Calculated properties

monoclinic hafnium(IV) oxide, yttrium–yttrium complex (YHf–YHf), charge -1, spin 1/2, about C1 symmetry, nucleus: Hf with 7 O at 2.04 to 2.26 Å, 3.89 Å from the atom with the most spin by PBEsol on HSE06 geometries (remark: a lower, rearranged state exists; the isotropic part lacks core polarization) -> isotropic hyperfine coupling constant of ¹⁷⁷Hf -3.98 MHz, ¹⁷⁷Hf anisotropic hyperfine parameter b (A∥ = a + 2b) -0.08 MHz